Crystal	Space group	Case	Functional	Remark	Result
MgYIr4	F-43m	-	PET-OMat-S (machine-learned potential)	-	minimum optical phonon frequency ω_min at the Γ point (imaginary modes negative) 44.38 cm⁻¹
MgZnO2	P-3m1	at p = 10 GPa	DFT (PBEsol)	-	minimum optical phonon frequency ω_min at the Γ point (imaginary modes negative) 91.46 cm⁻¹; orientation-averaged phonon thermal conductivity at 300 K 10.14 W/(m K); lattice thermal conductivity perpendicular to the c axis at 300 K 11.55 W/(m K); c-axis component of the lattice thermal conductivity tensor at 300 K 7.313 W/(m K); isotopically pure lattice thermal conductivity κ_pure at 300 K, averaged over x, y and z 10.43 W/(m K)
Zn6In2N	Fm-3m	-	DFT (r2SCAN)	-	electron-phonon resistivity at 300 K 22 uOhm cm
Cs2ThBr3Cl2I	Fmm2	-	MACE-MPA-0 (machine-learned potential)	doubtful: the cell and its end members may not have kept one structure	mixing enthalpy with respect to I4mm Cs2ThBr5I and I4mm Cs2ThCl5I -0.479 meV atom⁻¹